gas-phase reaction W(NH$_2$)$_3$Br$_2$ + NH$_3$ → W(NH$_2$)$_4$Br + HBr by ωB97X-D3(BJ) → d(W-Br) for the reacting bond of reactant 1 2.49 Å, W–Br Mayer bond order in the first reactant (reacting bond) 0.90, atomic charge of W in the first reactant from Hirshfeld population analysis 0.57 e, H–N interatomic distance for the bond undergoing reaction in the second reactant 1.01 Å, Mayer bond order of the reacting H-N bond in the second reactant 1.00
encounter complex of WBr5 and (CH3)2NNH2 in the gas-phase protolysis yielding W(CH3N(CH3)NH)Br4 and HBr, doublet spin state by ωB97X-D3(BJ) → r(W–Br) of the scissile bond 2.48 Å, bond order (Mayer) of the W–Br bond broken on going from reactants to products 1.02, r(H–N) of the scissile bond 1.02 Å, bond order (Mayer) of the H–N bond broken on going from reactants to products 0.92, W–N distance (bond formed in the reaction) 2.16 Å, W–N Mayer BO (bond made in the reaction) 1.08